Simulation summary

With DFT-r2SCAN, we obtain for an interstitial K atom in normal spinel magnesium aluminum oxide a Bader charge of the K atom in charge state +1 of 0.71 e.
Calculations on a K-on-Ti substitution in rhombohedral barium titanium oxide with DFT-r2SCAN yield a Bader charge of the K atom in charge state +1 of 0.81 e, a Bader charge of the K atom in charge state -1 of 0.79 e and a Bader charge of the K atom in charge state -3 of 0.76 e.
Calculations on an interstitial K atom in cubic zinc(II) selenide with DFT-r2SCAN yield a Bader charge of the K atom in charge state +1 of 0.66 e.